ordered Hf$_{0.5}$Zr$_{0.5}$O$_2$ [Pc], nearest-neighbor W$_\text{Hf}$–V$_\text{Hf}$ pair, polar orthorhombic phase, Hf and Zr in alternate (001) planes, charge -3, spin 1/2, about C1 symmetry, nucleus: Zr with 7 O at 1.94 to 2.46 Å, 3.87 Å from the atom with the most spin; DD-PBE0 on HSE06 geometries (remark: hardly checked against measurements for such a metal; the isotropic part is numerically unsure by about 3 MHz; the isotropic part lacks core polarization); ⁹¹Zr isotropic hyperfine coupling constant -5.90 MHz
monoclinic ZrO$_2$ [P2$_1$/c], nearest-neighbor Ga$_\text{Zr}$–Ti$_\text{Zr}$ pair, charge 0, spin 1/2, about C1 symmetry, nucleus: Zr with 7 O at 2.05 to 2.23 Å, 2.15 Å from the atom with the most spin; PBEsol on HSE06 geometries (remark: hardly checked against measurements for such a metal; a lower, rearranged state exists; the isotropic part is numerically unsure by about 3 MHz; the isotropic part lacks core polarization); ⁹¹Zr isotropic hyperfine coupling constant 8.81 MHz